Within DFT (r2SCAN), an O atom (bonded to 2 Ga and 1 Zn; 3.37 Å from the defect) at an O vacancy (charge +2; the missing O was bonded to 2 In and 1 Zn; nearest metals In at 2.0 Å, In at 2.1 Å, Zn at 2.8 Å, Zn at 3.5 Å and Ga at 3.6 Å) in amorphous InGaZnO4 (remark: such values missed their lab check; a learned potential made the glass; includes a lasting rearrangement of the glass) is found to have a ¹⁷O quadrupolar coupling constant C_Q of 5.64 MHz and an EFG asymmetry parameter η of 0.60.
An O atom (bonded to 2 In and 1 Zn; to 2 In and 2 Zn without the defect; 2.97 Å from the defect) at interstitial H (charge -1; as a hydroxyl; nearest metals Zn at 2.5 Å, In at 2.7 Å, Ga at 2.7 Å, Ga at 2.9 Å and Ga at 3.0 Å) in In-Ga-Zn oxide (amorphous, 2:1:2 metal atomic ratio) was studied in HSE06 on r2SCAN geometries (remark: such values missed their lab check; a learned potential made the glass; it may ionize in a larger cell; metals trap two of the electrons, and in HSE06 such forms are almost never as stable as charge +1; includes a lasting rearrangement of the glass), where its ¹⁷O quadrupolar coupling constant C_Q equals 4.43 MHz.
An O atom (bonded to 3 In and 1 Zn; 3.69 Å from the defect) at interstitial H (charge +1; as a hydroxyl; nearest metals Zn at 2.2 Å, In at 2.6 Å, In at 2.7 Å, In at 2.8 Å and In at 2.9 Å) in In-Ga-Zn oxide (amorphous, 10:1:1 metal atomic ratio) was studied in DFT (r2SCAN) (remark: such values missed their lab check; a learned potential made the glass; the sign means little, as η is near 1), where its ¹⁷O quadrupolar coupling constant C_Q equals 3.02 MHz and its EFG asymmetry parameter η equals 0.91.
Within LAK on r2SCAN geometries, an O atom (bonded to 3 In; 2.72 Å from the defect) at an O vacancy (charge +2; the missing O was bonded to 3 In and 1 Zn; nearest metals Zn at 2.5 Å, In at 2.6 Å, In at 2.7 Å, In at 2.7 Å and In at 3.0 Å) in In-Zn-O in the amorphous phase (In:Zn at. ratio 5:1) (remark: such values missed their lab check; a learned potential made the glass) is found to have a ¹⁷O quadrupolar coupling constant C_Q of 3.77 MHz.
An O atom (bonded to 1 In and 2 Ga; 3.61 Å from the defect) at interstitial H (charge -1; as H on metal; nearest metals Ga at 1.7 Å, Zn at 1.7 Å, In at 3.0 Å, Ga at 3.0 Å and In at 3.2 Å) in In-Ga-Zn oxide (amorphous, 2:2:1 metal atomic ratio) was studied in DFT (r2SCAN) (remark: such values missed their lab check; a learned potential made the glass; usually not the lowest form at this charge; includes a lasting rearrangement of the glass; the sign means little, as η is near 1), where its ¹⁷O quadrupolar coupling constant C_Q equals 3.28 MHz and its EFG asymmetry parameter η equals 0.92.
Within HSE06 on r2SCAN geometries, an O atom (bonded to 3 In and 1 Zn at 2.02 to 2.26 Å) (the 2nd highest in coupling of 3 such) in In-Ga-Zn oxide (amorphous, 3:1:2 metal atomic ratio) (defect-free quenched configuration #4) (remark: such values missed their lab check; a learned potential made the glass) is found to have a ¹⁷O quadrupolar coupling constant C_Q of 1.31 MHz.
An O atom (bonded to 2 In and 1 Ga at 1.82 to 2.18 Å) in In-Ga-Zn oxide (amorphous, 5:1:3 metal atomic ratio) (defect-free quenched configuration #3) was studied in LAK on r2SCAN geometries (remark: such values missed their lab check; a learned potential made the glass), where its ¹⁷O quadrupolar coupling constant C_Q equals 5.06 MHz.
An O atom (bonded to 2 In and 1 Ga; 3.40 Å from the defect) at an O vacancy (charge 0; the missing O was bonded to 2 In, 1 Ga and 1 Zn; nearest metals Zn at 1.4 Å, In at 2.3 Å, In at 2.4 Å, Ga at 2.4 Å and Zn at 3.5 Å) in In-Ga-Zn oxide (amorphous, 2:1:1 metal atomic ratio) was studied in HSE06 on r2SCAN geometries (remark: such values missed their lab check; a learned potential made the glass; it may ionize in a larger cell), where its ¹⁷O quadrupolar coupling constant C_Q equals 3.66 MHz.